Simulation summary

amorphous phase of InGaZnO₄ (3 K/ps quench), H atom (of a hydroxyl; nearest O at 0.968 and 2.22 Å; its O has Zn at 2.08 Å (which has 3 O), In at 2.15 Å (6 O), In at 2.43 Å (6 O)) at interstitial H (charge -1; as a hydroxyl; nearest metals Zn at 2.5 Å, In at 2.6 Å, In at 2.7 Å, In at 2.7 Å and In at 2.7 Å) by LAK on r2SCAN geometries (remark: such values missed their lab check, which had only other elements; a learned potential made the glass; metals trap two of the electrons, and in HSE06 such forms are almost never as stable as charge +1; includes a lasting rearrangement of the glass) → C_Q(²H) 0.291 MHz, electric-field-gradient (EFG) asymmetry η 0.03
amorphous In-Ga-O with In:Ga = 1:2, H atom (neighbours Ga at 1.56 Å (which has 3 O); nearest O at 2.69 and 2.71 Å) at an O vacancy holding one H (charge +1; as H on metal; the missing O was bonded to 3 Ga; nearest metals Ga at 1.6 Å, Ga at 2.8 Å, Ga at 2.9 Å, In at 3.1 Å and Ga at 3.5 Å) by HSE06 on r2SCAN geometries (remark: such values missed their lab check, which had only other elements; a learned potential made the glass) → C_Q(²H) 0.079 MHz, electric-field-gradient (EFG) asymmetry η 0.10
amorphous In-Ga-Zn-O (In:Ga:Zn = 5:1:6), H atom (neighbours Zn at 1.63 Å (which has 3 O), Zn at 1.65 Å (3 O); nearest O at 2.89 and 2.91 Å) at an O vacancy holding one H (charge -1; as H on metal; the missing O was bonded to 1 In and 2 Zn; nearest metals Zn at 1.9 Å, Zn at 2.0 Å, In at 2.4 Å, In at 2.7 Å and Zn at 2.8 Å) by HSE06 on r2SCAN geometries (remark: such values missed their lab check, which had only other elements; a learned potential made the glass; metals trap two of the electrons, and in HSE06 such forms are almost never as stable as charge +1) → C_Q(²H) 0.088 MHz, electric-field-gradient (EFG) asymmetry η 0.21
amorphous Ga-Zn oxide (Ga:Zn = 1:2), H atom (of a hydroxyl; nearest O at 0.971 and 2.42 Å; its O has Zn at 1.94 Å (which has 4 O), Zn at 2.04 Å (4 O), Zn at 2.14 Å (4 O)) at an O vacancy holding two H (charge +2; as one H on metal and a hydroxyl; the missing O was bonded to 1 Ga and 3 Zn; nearest metals Ga at 1.7 Å, Zn at 2.1 Å, Zn at 2.3 Å, Zn at 2.9 Å and Ga at 3.4 Å) by DFT (r2SCAN) (remark: such values missed their lab check, which had only other elements; a learned potential made the glass) → C_Q(²H) 0.281 MHz, electric-field-gradient (EFG) asymmetry η 0.06